At the DFT-r2SCAN level, LaCrSe₃ [Pnma] (remark: doubtful: it includes the strain energy of another functional's geometry) shows a formation energy per atom of -1.6 eV/atom.
At the DFT (LDA) level, Sc₄Sb₃AsO₁₂ [R3m] (remark: doubtful: it includes the strain energy of another functional's geometry) shows a formation energy per atom of -2.7 eV/atom.
According to rVV10, a 2D slab of TaW₄S₈Se₂ [Cm] (1L nanosheet) has a formation energy per atom of -0.8 eV/atom.
According to DFT-r2SCAN, Sc₂AsPO₆ [R3m] has a formation energy per atom of -2.7 eV/atom.
At the MACE-MPA-0 (machine-learned potential) level, GeSi₂N₄ [Pm] shows a formation energy per atom of -0.8 eV/atom.
At the PET-MAD-S 1.6 (machine-learned potential) level, InAl₅SbAs₅ [Pm] shows a formation energy per atom of -0.5 eV/atom.
According to r2SCAN+SOC, Hf₂CN [P4/nmm] (remark: doubtful: it includes the strain energy of another functional's geometry) has a formation energy per atom of -1.6 eV/atom.
According to MACE-MPA-0 (machine-learned potential), HfZrN₂O [I4mm] has a formation energy per atom of -2.2 eV/atom.